In-substituted diamond (Fd-3m, In/(In+C) = 1.56%, In content 2.8×10²¹ cm⁻³), periodic neutral impurities, r2SCAN lattice of the undoped host, spin-orbit coupling neglected by LAK on r2SCAN geometries (remark: not checked against measurements; the valence band edge is ill-defined) → computed band center of the minority-spin In p states within the gap relative to E$_{VBM}$ 0.91 eV, computed minority-spin In p gap-level bottom above the VBM 0.43 eV, computed E$_{top}$(In p, minority spin, in gap) − E$_{VBM}$ 1.18 eV, percent occupancy of the minority-spin In p level in the forbidden gap 76 %, In-projected weight of the minority-spin In p level within the bandgap 28 %